## RbK2Ag3Sb2 (space group R-3m)
r2SCAN+rVV10 results
K_0: 24 GPa

## Sr2ScTaO6 (space group P21/c)
r2SCAN results
K_0: 165 GPa